Simulation summary

Within r2SCAN+rVV10, polar orthorhombic (Pca21) ZrO2 with Bi on 6.25% of the cation sites and compensating vacancies on 1.56% of the O sites (stress-free, one quasi-random Zr30Bi2O63 cell) is found to have a mean Bader charge of Bi of 1.99 e, a mean Bader charge of Zr of 2.69 e and a mean Bader charge of O of -1.34 e.
antipolar orthorhombic Pbca Hf0.5Zr0.5O2 with a bismuth cation fraction of 12.5% and a compensating oxygen-vacancy concentration of 3.12% of O sites (cell and ions relaxed to zero stress, single Hf14Zr14Bi4O62 SQS cell) was studied in r2SCAN+rVV10, where its mean Bader charge of Bi equals 1.98 e, its mean Bader charge of Hf equals 2.72 e, its mean Bader charge of Zr equals 2.68 e and its mean Bader charge of O equals -1.35 e.
Within r2SCAN+rVV10, Bi-doped tetragonal (P42/nmc) ZrO2 with Bi on 12.5% of cation sites and compensating vacancies on 3.12% of O sites (cell and ions relaxed to zero stress, single Zr28Bi4O62 SQS cell) is found to have a mean Bader charge of Bi of 1.98 e, a mean Bader charge of Zr of 2.69 e and a mean Bader charge of O of -1.34 e.
Bi-substituted m-phase ZrO2 (P21/c) with a Bi cation fraction of 18.8% and a compensating O-vacancy fraction of 4.69% (cell and ions relaxed to zero stress, single Zr26Bi6O61 SQS cell) was studied in r2SCAN+rVV10, where its mean Bader charge of Bi equals 1.95 e, its mean Bader charge of Zr equals 2.67 e and its mean Bader charge of O equals -1.33 e.
polar orthorhombic Hf0.5Zr0.5O2 (space group 29) with cation-site Bi at 18.8% and compensating O vacancies on 4.69% of the O sublattice (cell and ions relaxed to zero stress, single Hf13Zr13Bi6O61 SQS cell) was studied in r2SCAN+rVV10, where its mean Bader charge of Bi equals 1.99 e, its mean Bader charge of Hf equals 2.73 e, its mean Bader charge of Zr equals 2.68 e and its mean Bader charge of O equals -1.35 e.